| compound | case | functional | remark | result |
|---|---|---|---|---|
| amorphous In2O3 | In atom (bonded to 5 O; 2.74 Å from the defect) at interstitial H (charge -1; as a hydroxyl; nearest metals In at 2.6 Å, In at 2.7 Å, In at 2.9 Å, In at 3.2 Å and In at 3.2 Å) | r²SCAN | such values missed their lab check, which had only other elements; a learned potential made the glass; metals trap two of the electrons, and in HSE06 such forms are almost never as stable as charge +1; includes a lasting rearrangement of the glass | quadrupole coupling C_Q of ¹¹⁵In -133 MHz; field-gradient asymmetry η 0.37 |
| In-Zn-O in the amorphous phase (In:Zn at. ratio 2:1) | In atom (bonded to 4 O; to 5 O without the defect; 2.06 Å from the defect) at an O vacancy (charge +2; the missing O was bonded to 2 In and 1 Zn; nearest metals In at 2.1 Å, Zn at 2.4 Å, In at 3.0 Å, Zn at 3.0 Å and In at 3.2 Å) | HSE06 on r²SCAN geometries | such values missed their lab check, which had only other elements; a learned potential made the glass; includes a lasting rearrangement of the glass | quadrupole coupling C_Q of ¹¹⁵In -325 MHz |